Within HSE, monoclinic BaBi2O4 (space group C2/m) is found to have a calculated minimum direct band gap of 3.74 eV, a calculated band gap with SOC of 3.57 eV and a calculated lowest direct bandgap including spin-orbit interaction of 3.60 eV.

orthorhombic Zr3CuC (space group Cmcm) was studied in r²SCAN, where its first-neighbor distance r(Zr–C) equals 2.29 Å and its first-neighbor distance r(Zr–Cu) equals 2.74 Å.

Within r²SCAN+rVV10, orthorhombic Ba3Pd2P3 (space group Cmcm) is found to have a formation energy per atom of -1.08 eV atom⁻¹.

hexagonal BaPd3Au2 (space group P6/mmm) was studied in r²SCAN, where its formation energy per atom equals -0.53 eV atom⁻¹.